gaseous TaCl4(dmp) (name: tetrachloro(3-dimethylaminopropyl)tantalum) was studied in ωB97M-V//ωB97X-D3(BJ), where its C 2p AO contribution to the ionized MO (vertical ionization) equals 49 %, its Cl 3p AO contribution to the ionized MO (vertical ionization) equals 22 %, its Ta 5d AO contribution to the ionized MO (vertical ionization) equals 14 %, its H 1s AO contribution to the ionized MO (vertical ionization) equals 7 % and its r.m.s. radius of the orbital that loses an electron on vertical ionisation equals 2.1 angstrom.
Within ωB97M-V//ωB97X-D3(BJ), gaseous SnMe3(O2CH) (name: (formato)trimethyltin) is found to have a C 2p AO contribution to the ionized MO (vertical ionization) of 50 %, an O 2p AO contribution to the ionized MO (vertical ionization) of 28 %, a Sn 5p AO contribution to the ionized MO (vertical ionization) of 10 %, a H 1s AO contribution to the ionized MO (vertical ionization) of 7 % and a r.m.s. radius of the orbital that loses an electron on vertical ionisation of 2.4 angstrom.
gaseous InMe2(OSiMe3) (name: dimethyl(trimethylsiloxo)indium) was studied in ωB97M-V//ωB97X-D3(BJ), where its C 2p AO contribution to the ionized MO (vertical ionization) equals 44 %, its O 2p AO contribution to the ionized MO (vertical ionization) equals 42 % and its r.m.s. radius of the orbital that loses an electron on vertical ionisation equals 2.3 angstrom.
Within ωB97M-V//ωB97X-D3(BJ), gaseous TaF4(OtBu) (name: (tert-butoxo)tetrafluorotantalum) is found to have a C 2p AO contribution to the ionized MO (vertical ionization) of 43 %, an O 2p AO contribution to the ionized MO (vertical ionization) of 37 %, a H 1s AO contribution to the ionized MO (vertical ionization) of 8 %, a F 2p AO contribution to the ionized MO (vertical ionization) of 6 % and a r.m.s. radius of the orbital that loses an electron on vertical ionisation of 1.8 angstrom.